Compound, System, Method, Remark, Result
bare Ru(0001), "reaction RuO4 → RuO3* + O* at a full inhibitor layer of diethyl sulfide (bound by Et2S → C2H5S* + C2H5*; 2.5 per nm²), less one molecule per cell,, 1.57 nm² cell", r²SCAN+rVV10, "not checked against measurements; from a constrained structure, not a true saddle; the inhibitors move aside, over an unknown barrier", "ΔE_TS (vs. separated reactants) -4.94 eV; ΔE_TS = E_TS(with inhibitor) − E_TS(without inhibitor), best site on each surface 0.32 eV"
"SiOCH, modeled as methylated amorphous SiO2 with 2.8 Si-CH3 and 1.4 OH per nm²", "reaction CoCp(CO)2 → Co(C5H5)(CO)* + CO (CoCp(CO)2 = dicarbonyl(cyclopentadienyl)cobalt) at a full inhibitor layer of acetic acid (bound by AcOH + OH* → C2H3O2* + H2O; 0.7 per nm²), 1.45 nm² cell, gas at 10 Pa", transition-state theory on HSE06-D3(BJ)//r²SCAN+rVV10, not checked against measurements; its electronic state is in doubt; one patch of a glass that a learned potential made; the slab may have a lower form; with estimated vibrations, "log10 of the net rate per site in s⁻¹ at 150 °C, ignoring competing reactions -14.2; log10 of the net rate per site in s⁻¹ at 250 °C, ignoring competing reactions -11.6; log10 of the net rate per site in s⁻¹ at 350 °C, ignoring competing reactions -9.8"